Calculated properties

EuFCl (space group P4/nmm)
functional: r2SCANh
magnetic moment per atom: 2.3 μ_B/atom

CrBaS2 (space group P4/nmm)
functional: TM
magnetic moment per atom: 1.0 μ_B/atom

hexagonal InNi3, at 8 gigapascals
functional: LDA
magnetic moment per atom: 0.1 μ_B/atom

FeVAs2 (space group Pmc21)
functional: PBEsol+SOC
magnetic moment per atom: 0.4 μ_B/atom

Mn2IrCo2PdGa2 (space group P-4m2), at 8 GPa
functional: TASK
magnetic moment per atom: 1.2 μ_B/atom

Mn4GaC2As (space group P-6m2), at 4.5 GPa
functional: LDA
magnetic moment per atom: 0.6 μ_B/atom

Cu2CoMo (space group P4/mmm)
functional: r²SCAN
remark: doubtful: it relaxed to a cell whose proportions differ from the given one's by over 8%
magnetic moment per atom: 0.8 μ_B/atom

SnU (space group R-3m), under uniaxial strain of +1.6% in the [0001] direction
functional: PBEsol+SOC
magnetic moment per atom: 0.9 μ_B/atom

FrKMnF5 (space group Pmmm), +3.6% shear strain between [001] and [100]
functional: AK13
magnetic moment per atom: 0.0 μ_B/atom

Rh2MnTa (space group P4/mmm)
functional: LDA
magnetic moment per atom: 0.9 μ_B/atom

PuIn2 (space group Cmmm), +2.25% biaxial strain in the (100) plane
functional: GGA-PBEsol
remark: not the ground state
magnetic moment per atom: 0.0 μ_B/atom

Ga2NiFe4 (space group R-3m), +1.5% equibiaxial strain in (0001)
functional: GGA-PBEsol
magnetic moment per atom: 1.2 μ_B/atom